Relaxed structures from a DFT study of an O vacancy near the interface of orthorhombic HfO2(100) on amorphous SiO2

They can include metastable forms and reference structures, such as a clean host or a free molecule. Learned potentials proposed many of the starting structures, and made any amorphous part.

A periodic cell (Hf50O173Si37), relaxed in HSE06:
260
Lattice="11.2608 0 0 0.0512 11.2991 0 0 0 25.829" pbc="T T T"
O 9.649 7.971 0.011
O 11.171 10.221 0.043
O 6.715 1.08 0.156
O 2.876 6.013 0.157
O 4.943 7.644 0.22
O 9.274 1.913 0.3
O 0.345 6.765 0.322
O 7.242 8.847 0.266
O 4.868 4.148 0.431
O 2.453 10.922 0.394
Hf 2.402 1.838 0.945
Hf 9.078 4.118 0.956
Hf 1.093 4.96 0.958
Hf 3.55 9.293 1.088
Hf 11.254 8.57 1.192
Hf 4.618 5.878 1.288
Hf 6.807 10.685 1.261
Hf 10.424 0.609 1.434
Hf 5.879 2.794 1.36
Hf 8.195 7.379 1.401
O 4.222 1.604 1.789
O 8.757 10.709 1.753
O 10.868 3.703 1.85
O 6.554 6.188 1.882
O 1.856 8.429 1.896
O 0.943 1.091 2.449
O 7.67 3.323 2.425
O 2.014 3.391 2.434
O 5.315 10.053 2.401
O 8.855 5.591 2.577
O 4.154 7.875 2.642
O 9.886 7.903 2.554
O 6.462 1.014 2.725
O 3.21 5.565 2.655
O 10.994 10.189 2.672
O 0.721 6.121 2.944
O 5.293 3.997 3.038
O 7.479 8.64 2.985
O 3.019 10.679 3.023
O 9.768 1.623 3.111
Hf 4.591 0.509 3.599
Hf 0.261 2.836 3.609
Hf 7.032 5.094 3.643
Hf 2.417 7.295 3.609
Hf 9.239 9.657 3.707
Hf 7.92 1.807 4.017
Hf 3.42 4.055 4.011
Hf 10.267 6.275 4.014
Hf 5.635 8.555 3.959
Hf 1.261 10.832 3.974
O 3.488 1.964 4.46
O 10.305 4.222 4.524
O 5.807 6.499 4.483
O 1.25 8.748 4.502
O 8.072 11.057 4.529
O 0.511 1.281 5.011
O 9.532 8.072 5.045
O 5.05 10.315 5.015
O 7.273 3.557 5.055
O 2.741 5.801 5.11
O 1.671 3.533 5.213
O 8.437 5.803 5.202
O 3.927 8.048 5.236
O 10.674 10.336 5.245
O 6.16 1.294 5.309
O 4.654 4.248 5.72
O 0.174 6.51 5.722
O 6.925 8.791 5.676
O 2.459 11.044 5.709
O 9.128 2.024 5.752
Hf 2.294 1.787 6.261
Hf 9.065 4.069 6.282
Hf 4.554 6.319 6.263
Hf 0.07 8.594 6.252
Hf 6.824 10.849 6.265
Hf 10.316 0.625 6.594
Hf 1.354 5.108 6.647
Hf 8.083 7.394 6.583
Hf 3.635 9.635 6.598
Hf 5.83 2.866 6.654
O 6.397 6.203 7.109
O 1.909 8.522 7.128
O 4.112 1.734 7.176
O 10.89 3.963 7.169
O 8.636 10.787 7.164
O 0.822 1.13 7.567
O 9.86 7.925 7.625
O 5.393 10.199 7.638
O 7.603 3.426 7.709
O 3.139 5.637 7.677
O 8.744 5.66 7.821
O 4.26 7.938 7.831
O 10.99 10.169 7.793
O 6.495 1.153 7.949
O 1.977 3.376 7.913
O 0.763 6.233 8.338
O 7.498 8.526 8.321
O 3.068 10.777 8.349
O 9.733 1.743 8.414
O 5.236 3.941 8.418
Hf 4.719 0.634 8.931
Hf 0.176 2.867 8.924
Hf 6.918 5.192 8.895
Hf 2.493 7.389 8.856
Hf 9.191 9.693 8.854
Hf 1.219 10.774 9.118
Hf 10.17 6.384 9.171
Hf 7.893 1.919 9.334
Hf 3.408 4.021 9.33
Hf 5.676 8.665 9.267
O 1.204 8.722 9.639
O 5.675 6.574 9.675
O 10.287 4.322 9.844
O 3.516 1.958 9.944
O 8.251 11.219 9.946
O 0.634 1.211 10.059
O 2.709 5.806 10.242
O 9.56 8.125 10.204
O 5.122 10.424 10.233
O 10.669 10.33 10.328
O 7.27 3.701 10.405
O 8.38 5.939 10.375
O 3.863 8.155 10.492
O 6.153 1.447 10.595
O 1.593 3.521 10.616
O 6.97 8.928 10.93
O 4.622 4.288 11.039
O 11.258 6.527 11.014
O 9.104 2.201 11.135
O 2.273 10.825 11.066
Hf 4.429 6.373 11.417
Hf 0.122 8.624 11.411
Hf 2.166 1.557 11.463
Hf 9.011 4.251 11.493
Hf 9.935 0.405 11.633
Hf 6.704 10.931 11.639
Hf 8.189 7.529 11.799
Hf 1.211 5.234 11.87
Hf 5.885 3.055 12.102
O 6.349 6.332 12.135
Hf 3.355 9.477 12.22
O 1.819 8.228 12.259
O 0.308 1.471 12.532
O 10.784 3.945 12.597
O 8.427 11.052 12.561
O 2.984 5.817 12.815
O 9.846 8.165 12.837
O 3.477 1.06 12.907
O 10.935 10.302 12.904
O 8.754 5.798 12.955
O 5.151 10.376 13.032
O 6.081 1.276 13.103
O 4.599 7.725 13.126
O 7.453 3.803 13.217
O 1.877 3.302 13.274
Si 0.292 2.8 13.433
Si 6.078 7.21 13.539
O 7.262 8.252 13.5
O 4.532 3.461 13.575
Si 4.77 0.53 13.735
O 0.788 5.883 13.768
Si 10.271 9.261 13.969
Si 7.801 5.16 14.126
O 2.693 9.907 14.063
Si 2.264 6.175 14.307
Si 3.157 3.556 14.374
O 6.461 6.005 14.593
O 0.292 8.729 14.776
O 11.088 2.386 14.873
Si 1.858 9.008 15.087
O 9.152 9.591 15.085
O 2.885 4.939 15.161
O 2.517 7.515 15.163
O 4.739 0.686 15.361
O 2.858 2.385 15.459
O 8.692 5.034 15.461
Si 11.102 1.557 16.28
Si 4.106 1.847 16.328
O 5.058 3.165 16.487
O 9.544 7.385 16.467
O 1.765 9.812 16.511
O 9.504 1.472 16.61
Si 9.21 8.974 16.6
Si 9.422 5.791 16.706
O 10.803 4.998 17.003
Si 0.525 10.699 17.07
O 7.494 3.06 17.233
O 0.577 2.6 17.296
O 10.434 9.783 17.311
O 7.787 9.161 17.407
Si 6.049 3.587 17.69
O 3.692 1.407 17.836
Si 8.671 2.144 17.812
Si 11.06 3.787 18.066
O 6.118 5.159 18.092
O 8.651 5.579 18.094
O 0.898 0.027 18.513
O 9.701 3.085 18.64
O 7.991 0.976 18.683
Si 7.065 8.909 18.865
O 5.564 2.774 18.997
Si 7.342 5.808 18.971
O 5.449 9.046 19.148
Si 4.265 1.868 19.299
O 0.656 4.309 19.307
O 7.301 7.377 19.259
O 1.257 6.877 19.654
O 7.769 9.937 19.894
Si 0.332 10.923 19.946
Si 8.415 0.087 19.955
O 0.535 9.344 20.041
O 10.042 11.244 19.99
O 4.729 0.564 20.104
O 3.301 2.672 20.341
Si 1.149 5.414 20.339
O 7.456 5.066 20.393
O 3.069 8.695 20.368
Si 1.533 8.209 20.534
Si 4.673 8.776 20.568
O 2.621 5.091 20.888
O 0.958 0.434 21.148
O 5.072 4.364 21.189
O 8.003 0.883 21.273
O 5.186 7.437 21.323
Si 3.561 3.905 21.394
O 0.182 5.501 21.641
Si 4.683 0.191 21.681
Si 6.576 4.623 21.668
O 5.035 9.917 21.663
O 1.06 7.921 22.06
O 7.216 3.265 22.235
O 3.257 0.464 22.325
Si 7.237 1.672 22.412
Si 1.687 0.662 22.548
O 5.748 1.063 22.522
O 6.495 5.775 22.807
Si 0.451 6.605 22.802
Si 5.461 7.024 22.866
O 3.355 3.662 22.989
O 1.379 2.132 23.149
O 4.087 6.693 23.631
O 10.357 6.748 23.663
O 6.168 8.223 23.723
O 1.261 10.875 23.661
O 8.081 1.419 23.773
O 1.616 6.217 23.834
Si 2.507 2.848 24.109
Si 2.823 6.954 24.641
O 3.312 1.743 24.945
O 2.657 8.477 25.151
Si 5.87 8.679 25.225
Si 1.154 11.063 25.242
Si 7.905 1.927 25.265
Si 10.15 6.428 25.252
O 1.874 3.574 25.477
O 10.639 4.784 25.514
O 7.413 3.422 25.627
O 5.202 10.1 25.62
O 0.588 1.228 25.759
O 8.605 5.886 25.806

A periodic cell (Hf100O347Si74, charge +2), relaxed in HSE06:
521
Lattice="11.312 11.2991 0 -11.2096 11.2991 0 0 0 25.829" pbc="T T T"
O -1.636 7.976 0.028
O -0.105 10.226 0.033
O 2.927 17.333 0.044
O -1.543 19.282 0.021
O 6.767 12.357 0.134
O -0.018 21.499 0.058
O 2.862 6.001 0.216
O 4.934 7.621 0.226
O -6.306 7.66 0.209
O 7.24 8.834 0.245
O -4.492 12.399 0.152
O 0.312 6.763 0.346
O -4.014 8.864 0.287
O -1.928 13.226 0.293
O 9.329 13.19 0.275
O 0.445 18.101 0.258
O -8.791 10.945 0.406
O 2.437 10.919 0.363
O -6.34 15.45 0.411
O 4.933 15.459 0.397
Hf -2.205 4.107 0.944
Hf -8.812 13.143 0.943
Hf -2.113 15.437 0.93
Hf 1.064 4.954 0.955
Hf 2.438 13.132 0.953
Hf 1.173 16.306 0.976
Hf -7.686 9.328 1.111
Hf 3.541 9.301 1.092
Hf -0.021 8.582 1.197
Hf 4.653 17.187 1.245
Hf 0.055 19.857 1.217
Hf 4.627 5.861 1.315
Hf -4.451 10.707 1.26
Hf 6.808 10.668 1.254
Hf -5.325 14.103 1.347
Hf 5.922 14.088 1.331
Hf -3.082 7.382 1.42
Hf -0.792 11.912 1.429
Hf 10.474 11.904 1.431
Hf -3.01 18.681 1.392
O 8.76 10.707 1.747
O -0.414 3.697 1.842
O -2.507 10.72 1.758
O -6.988 12.912 1.777
O 4.269 12.912 1.78
O -0.325 15.035 1.835
O -4.733 6.196 1.88
O 1.843 8.435 1.897
O -4.644 17.493 1.876
O 1.932 19.738 1.881
O 0.945 1.097 2.439
O 2.006 3.405 2.414
O -5.942 10.058 2.397
O 5.305 10.058 2.389
O 0.984 12.388 2.441
O -3.533 14.634 2.404
O 7.7 14.622 2.4
O 2.061 14.673 2.451
O -2.424 5.59 2.576
O -7.098 7.866 2.647
O -1.38 7.903 2.563
O 4.144 7.887 2.644
O -2.346 16.898 2.562
O 3.19 16.859 2.563
O -1.335 19.211 2.561
O 3.224 5.573 2.689
O -0.274 10.193 2.672
O -4.75 12.326 2.719
O 6.511 12.311 2.712
O -0.214 21.493 2.681
O 0.717 6.111 2.946
O 0.751 17.468 2.912
O -3.783 8.638 3.002
O 7.473 8.661 2.968
O -8.237 10.682 3.022
O 3.013 10.693 3.005
O -5.915 15.316 3.015
O 5.321 15.315 3.009
O -1.498 1.624 3.102
O -1.44 12.941 3.1
Hf 0.255 2.841 3.602
Hf -4.247 5.098 3.633
Hf 2.41 7.295 3.608
Hf -6.613 11.818 3.6
Hf 4.643 11.814 3.591
Hf 0.305 14.139 3.601
Hf -4.169 16.397 3.632
Hf 2.47 18.605 3.601
Hf -2.024 9.658 3.714
Hf 9.236 9.664 3.707
Hf 3.418 4.059 4.016
Hf -1.003 6.274 4.011
Hf -5.626 8.557 3.966
Hf 5.633 8.558 3.952
Hf -9.997 10.84 3.977
Hf 1.26 10.834 3.97
Hf -3.286 13.114 4.006
Hf 7.965 13.107 4.007
Hf 3.463 15.359 3.981
Hf -0.951 17.587 4.014
O -0.966 4.221 4.515
O -5.461 6.503 4.486
O 5.812 6.504 4.474
O 1.25 8.755 4.503
O -3.188 11.066 4.526
O 8.074 11.064 4.53
O -7.725 13.265 4.456
O 3.546 13.275 4.457
O -0.896 15.535 4.517
O 1.307 20.052 4.499
O 0.509 1.286 5.006
O -6.214 10.321 5.011
O 5.051 10.318 5.005
O 0.566 12.583 5.008
O -3.93 14.858 5.04
O 7.319 14.856 5.037
O -1.677 19.378 5.05
O 2.737 5.808 5.121
O -1.733 8.076 5.052
O 2.799 17.099 5.069
O 1.667 3.537 5.2
O -2.834 5.808 5.201
O 3.932 8.051 5.236
O -0.587 10.339 5.245
O 1.723 14.838 5.213
O -2.769 17.108 5.197
O -7.338 8.053 5.251
O -5.055 12.598 5.297
O 6.207 12.595 5.303
O -0.532 21.637 5.254
O 0.167 6.513 5.718
O -4.34 8.799 5.682
O 6.929 8.796 5.673
O -8.805 11.047 5.716
O 2.466 11.052 5.702
O -2.073 13.327 5.743
O -6.548 15.552 5.707
O 4.701 15.551 5.708
O 0.236 17.818 5.715
O 9.173 13.323 5.75
Hf 0.069 8.597 6.249
Hf -2.203 4.071 6.273
Hf 4.56 6.322 6.255
Hf -4.436 10.855 6.261
Hf 6.825 10.852 6.261
Hf -8.92 13.092 6.259
Hf 2.347 13.094 6.253
Hf -2.135 15.371 6.274
Hf 4.598 17.615 6.259
Hf 0.123 19.899 6.256
Hf 1.353 5.114 6.637
Hf -3.184 7.399 6.582
Hf -7.629 9.64 6.606
Hf 3.638 9.64 6.589
Hf -0.887 11.927 6.592
Hf 10.362 11.928 6.596
Hf -5.373 14.167 6.641
Hf 5.873 14.169 6.642
Hf 1.403 16.409 6.641
Hf -3.123 18.7 6.583
O -4.88 6.219 7.115
O 1.915 8.521 7.118
O -4.804 17.506 7.102
O 1.951 19.84 7.15
O -0.371 3.962 7.154
O -2.622 10.792 7.163
O 8.633 10.79 7.175
O -7.098 13.042 7.178
O 4.159 13.037 7.181
O -0.312 15.26 7.166
O 0.816 1.137 7.569
O -1.405 7.93 7.627
O -5.873 10.207 7.631
O 5.392 10.202 7.63
O 0.882 12.433 7.574
O -1.344 19.231 7.637
O 3.146 5.636 7.673
O -3.595 14.723 7.69
O 7.644 14.729 7.696
O 3.179 16.95 7.666
O -2.537 5.669 7.815
O 4.268 7.94 7.829
O -0.265 10.172 7.796
O -2.453 16.964 7.82
O -0.223 21.474 7.814
O 1.985 3.372 7.889
O -7.013 7.953 7.861
O -4.706 12.452 7.933
O 6.545 12.453 7.947
O 2.031 14.68 7.922
O 0.764 6.239 8.331
O -3.769 8.532 8.333
O 7.508 8.533 8.327
O 0.813 17.539 8.341
O -1.529 1.736 8.42
O -8.196 10.786 8.37
O 3.068 10.776 8.354
O -1.462 13.038 8.41
O -5.961 15.242 8.402
O 5.275 15.249 8.412
Hf 2.498 7.403 8.836
Hf 0.179 2.87 8.908
Hf -4.362 5.2 8.885
Hf -2.071 9.696 8.854
Hf 9.194 9.698 8.866
Hf -6.477 11.928 8.918
Hf 4.766 11.934 8.926
Hf 0.238 14.165 8.927
Hf -4.273 16.486 8.877
Hf 2.537 18.697 8.87
Hf -1.102 6.391 9.149
Hf -10.044 10.763 9.134
Hf 1.22 10.786 9.122
Hf -1.035 17.697 9.178
Hf 3.417 4.023 9.297
Hf -5.587 8.665 9.282
Hf 5.686 8.667 9.261
Hf -3.298 13.199 9.315
Hf 7.943 13.215 9.319
Hf 3.457 15.324 9.339
O 1.218 8.736 9.632
O -5.604 6.576 9.693
O 5.7 6.575 9.666
O 1.251 20.016 9.681
O -1.024 4.322 9.78
O -0.904 15.632 9.835
O -3.02 11.203 9.947
O 8.256 11.219 9.97
O -7.671 13.25 9.975
O 3.577 13.252 9.98
O 0.657 1.216 10.072
O 0.689 12.516 10.088
O 2.744 5.816 10.217
O -1.704 8.134 10.217
O -6.098 10.434 10.219
O 5.14 10.422 10.22
O 2.763 17.115 10.247
O -1.65 19.436 10.236
O -0.589 10.338 10.336
O -2.896 5.954 10.386
O -3.917 14.983 10.365
O 7.308 14.995 10.377
O -2.818 17.238 10.381
O -0.541 21.639 10.365
O 3.88 8.155 10.491
O 1.593 3.545 10.551
O -7.408 8.185 10.566
O -5.04 12.738 10.578
O 6.203 12.738 10.587
O 1.659 14.82 10.633
O 0.006 6.541 10.963
O -4.291 8.905 10.962
O 6.968 8.91 10.955
O -6.563 15.583 11.012
O 4.67 15.6 11.043
O 0.059 17.85 11.03
O -2.168 2.204 11.147
O -9.015 10.793 11.108
O 2.27 10.81 11.095
O -2.088 13.48 11.126
Hf -2.27 4.26 11.447
Hf 4.477 6.371 11.39
Hf 0.127 8.623 11.391
Hf -9.022 12.825 11.448
Hf 4.477 17.693 11.437
Hf 0.162 19.94 11.448
Hf 2.217 12.842 11.493
Hf -2.193 15.538 11.472
Hf -4.544 10.908 11.637
Hf 6.691 10.919 11.637
Hf -1.257 11.693 11.667
Hf 9.948 11.7 11.663
Hf 1.273 5.287 11.766
Hf -3.059 7.53 11.831
Hf -3.007 18.821 11.826
Hf 1.259 16.533 11.857
Hf -5.315 14.31 12.027
Hf 5.908 14.322 12.058
O -4.827 17.622 12.135
O -4.912 6.352 12.163
O 1.823 8.167 12.245
Hf 3.35 9.436 12.232
O -0.416 4.015 12.385
Hf -7.953 9.494 12.36
O 1.827 19.565 12.382
O -0.403 15.248 12.539
O 0.265 1.477 12.587
O -2.817 11.024 12.569
O 8.405 11.036 12.594
O 0.349 12.758 12.602
O 3.052 5.759 12.784
O 3.017 17.129 12.819
O -1.362 8.104 12.857
O -0.29 10.248 12.919
O -7.755 12.22 12.919
O -1.359 19.47 12.904
O -2.513 5.756 12.997
O 5.144 10.352 13.025
O 3.503 12.331 12.96
O -2.447 17.064 12.968
O -0.296 21.621 12.972
O 1.957 3.248 13.123
O 4.619 7.701 13.114
O -6.087 10.321 13.071
O -5.133 12.533 13.076
O 6.11 12.554 13.096
O -3.764 15.058 13.143
Si 0.344 2.916 13.242
O -6.679 7.722 13.188
O 7.459 15.071 13.179
O 1.936 14.572 13.309
Si 0.334 14.132 13.433
Si 6.088 7.18 13.548
O -3.979 8.239 13.546
O 7.275 8.22 13.549
O -6.655 14.647 13.536
Si -5.189 7.225 13.567
O 4.592 14.744 13.568
O 0.838 5.792 13.724
Si -6.42 11.786 13.741
Si 4.815 11.796 13.746
O 0.827 17.133 13.784
Si -0.889 9.181 13.992
Si -0.951 20.578 14.034
Si -3.543 5.114 14.087
O 2.752 9.808 14.113
Si -3.435 16.386 14.084
Si 3.175 3.449 14.305
Si 2.32 6.065 14.256
O -8.577 9.881 14.286
Si 2.299 17.435 14.317
Si 3.232 14.834 14.383
O -4.825 5.996 14.612
O -4.755 17.245 14.581
O -0.105 2.916 14.752
O 0.388 8.632 14.797
O -0.226 13.877 14.881
O 0.304 20.065 14.905
O 2.875 4.805 15.118
O 2.613 7.365 15.139
Si 1.964 8.854 15.118
O -1.996 9.435 15.146
O 9.153 9.611 15.191
O 2.962 16.22 15.163
O 2.511 18.739 15.239
Si 1.873 20.228 15.226
O -6.473 11.947 15.37
O 4.812 11.935 15.379
O -8.419 13.579 15.374
O -2.576 16.118 15.424
O -2.716 4.853 15.484
O 3.001 13.715 15.53
O 0.414 11.513 16.033
Si -0.232 12.971 16.215
Si -0.377 2.827 16.258
Si -7.195 13.079 16.303
O -1.888 18.523 16.266
Si 4.237 13.112 16.36
O -1.641 7.137 16.457
O -6.281 14.422 16.474
O -1.597 1.849 16.585
Si -1.922 8.769 16.623
O 1.925 9.459 16.636
O -1.79 12.771 16.605
O 5.331 14.324 16.554
Si -1.911 16.952 16.641
Si -2.16 20.081 16.586
Si -1.968 5.592 16.698
O 1.753 20.803 16.816
O -0.698 4.433 16.925
O -0.497 16.259 17.029
Si 0.686 10.35 17.15
O -3.828 14.322 17.213
O 0.526 13.852 17.342
O 0.738 2.691 17.427
O -3.341 8.982 17.416
O 7.653 9.042 17.405
O -0.675 9.463 17.401
O -0.903 20.573 17.536
O 7.683 14.228 17.657
Si -5.278 14.835 17.665
O -7.649 12.658 17.814
Si -2.645 13.424 17.805
Si 6.184 14.784 17.84
Si 0.561 21.129 17.805
O 3.767 12.711 17.868
Si 8.922 13.314 18.008
O -2.69 16.84 18.033
O -5.028 5.081 18.143
Si -0.249 15.053 18.099
O -5.222 16.401 18.084
O -2.491 5.433 18.2
Si -0.116 3.668 18.418
O -10.866 11.35 18.438
O 1.087 11.119 18.517
O 8.548 11.905 18.641
O -1.627 14.376 18.645
O -3.335 12.262 18.683
Si -4.055 8.827 18.882
Si 6.949 8.816 18.878
Si -3.98 17.03 18.943
O -1.358 2.838 19.008
O -5.751 14.007 18.966
Si -3.833 5.728 19.059
O -5.675 8.977 19.138
O 5.603 14.032 19.131
O 5.358 9.029 19.189
O 0.681 4.595 19.341
O -3.82 7.298 19.315
O 7.162 7.289 19.275
Si -7.061 13.131 19.273
O 0.626 15.571 19.333
Si 4.281 13.133 19.359
O 1.39 18.113 19.528
O 0.892 20.66 19.491
O -1.171 11.417 19.747
O 1.315 7.056 19.776
O 7.709 9.8 19.923
O -3.347 9.893 19.867
Si 0.347 10.994 19.946
Si -2.751 11.394 19.909
Si 0.317 22.221 20.011
Si 8.52 11.161 20.081
O -6.625 11.816 20.076
O 4.719 11.807 20.139
O -8.086 8.615 20.323
O 0.403 9.44 20.313
O -8.023 13.968 20.307
O -3.804 16.276 20.347
Si 1.186 16.685 20.313
Si 1.258 5.603 20.448
O 3.344 13.958 20.406
Si 1.697 19.446 20.363
O -3.751 4.998 20.475
O 3.014 8.905 20.505
O 10.036 10.783 20.515
Si -6.467 8.732 20.55
Si 4.625 8.806 20.643
Si 1.507 8.368 20.713
O 2.727 5.154 20.858
O 2.64 16.364 20.891
O -10.089 11.587 21.102
O 0.989 11.881 21.114
O 7.975 12.192 21.165
O -6.12 15.476 21.217
O 5.121 15.699 21.22
O -5.959 7.412 21.322
O -3.097 12.122 21.284
Si 3.543 3.872 21.383
O 5.065 7.422 21.353
Si 3.614 15.212 21.434
O -6.161 9.9 21.62
O 0.206 16.942 21.572
O 0.26 5.563 21.706
O 5.097 9.913 21.728
Si -6.503 11.465 21.653
Si 4.708 11.466 21.726
Si -4.629 15.847 21.661
Si 6.626 15.897 21.734
O 0.915 19.418 21.775
O 1.104 7.971 22.225
O -3.902 14.532 22.228
O 3.274 11.726 22.349
O 7.249 14.523 22.275
O -7.892 11.705 22.391
O -5.409 12.361 22.412
Si -3.901 12.936 22.39
Si 7.273 12.93 22.408
Si 1.71 12.014 22.544
O 5.779 12.355 22.538
Si -9.46 11.894 22.584
Si 0.452 18.094 22.694
O -4.749 17.037 22.751
O -4.73 5.755 22.862
Si 0.463 6.643 22.909
Si -5.732 7.032 22.889
Si 5.422 6.978 22.877
O 3.257 3.668 22.96
O 3.419 15.009 23.03
O 1.362 2.07 23.097
O 1.446 13.486 23.152
O 1.191 10.923 23.632
O 1.703 17.819 23.637
O 4.178 18.046 23.602
O -0.855 18.147 23.627
O 4.074 6.619 23.672
O -0.929 6.764 23.691
O -5.037 8.241 23.732
O 6.147 8.169 23.724
O -9.993 10.824 23.669
O 8.147 12.65 23.742
O -3.12 12.672 23.78
O 1.606 6.183 23.92
Si 2.448 2.837 24.096
Si 2.569 14.174 24.14
Si 2.904 18.353 24.593
Si 2.832 6.929 24.696
O -7.932 13.041 24.914
O 3.366 13.052 24.951
O 2.767 19.86 25.138
O 2.661 8.462 25.157
Si -5.372 8.699 25.231
Si 5.857 8.651 25.224
Si 1.13 11.075 25.224
Si 7.962 13.192 25.239
Si -1.038 17.761 25.224
Si -1.144 6.432 25.28
Si -10.093 11.043 25.259
Si -3.296 13.234 25.258
O 1.825 3.567 25.45
O -0.65 4.787 25.506
O 1.934 14.89 25.503
O -0.546 16.125 25.488
O -6.04 10.123 25.613
O 5.193 10.077 25.609
O -3.781 14.735 25.596
O 7.471 14.692 25.581
O 0.587 1.212 25.739
O -2.686 5.887 25.815
O 0.63 12.539 25.752
O -2.59 17.205 25.775
